Computed values

According to LAK ΔSCF on r2SCAN geometries, an In atom (with a share of the trapped electrons; neighbours O at 2.12, 2.14, 2.21 and 2.33 Å; nearest metal In at 2.91 Å; 1.77 Å from the defect) at an O vacancy (charge 0; the missing O was bonded to 2 In and 1 Ga; nearest metals In at 1.3 Å, In at 1.8 Å, Ga at 2.9 Å, Zn at 3.3 Å and Zn at 3.5 Å) in amorphous In-Ga-Zn oxide (In:Ga:Zn = 1:3:2) (remark: not checked against measurements; a learned potential made the glass) has an In 3d core-level binding energy shift relative to the In average in the defect-free film of -0.26 eV.